DFT results

With r²SCAN+U+rVV10, we obtain for Cs3FeCl5 (cesium iron chloride) (space group No. 63) an E_f of -1.93 eV per atom.
Calculations on TlLaO2 (space group R-3m) with r²SCAN+rVV10 yield an E_f of -2.57 eV per atom.